Compound	System	Theory	Remark	Segregation energy from a substitutional site in bulk Ru (negative if bound) [eV]
Hf at the (10-11)[1-210] symmetric tilt grain boundary in hcp Ru	substituting for Ru 1.9 Å from the boundary plane, one solute atom per 0.66 nm²	r2SCAN meta-GGA	this method missed its lab check	-0.06
Cl at the coincidence interface of Ru(0001) with β-Si$_3$N$_4$(0001)	lowest-energy interstitial site, 1 solute per 1.58 nm², 25:3 surface-cell coincidence, twist 30°, Si$_3$N$_4$ strain 2.6% and 2.6%	r2SCAN meta-GGA	not checked against measurements; an idealized interface, with no sites tried inside the Si3N4	-2.93